When Sc6GeS5 (C2/m) is calculated with r²SCAN, the real dielectric function ε_1(633 nm) is 2.9 and the imaginary part of the dielectric function at 633 nm is 3.9.
We ran r²SCAN on Zn2CuPd4La (R-3m, rhombohedral) and found that its colour parameter L* is 81, its a* is 0.00, its CIELAB b* (+ yellow, − blue) is 8 and its C* is 8.